DFT results

Q: What does r²SCAN give for ZrCoGa2 in I4mm?
A: The density of states at the Fermi level is 0.47 per eV per atom.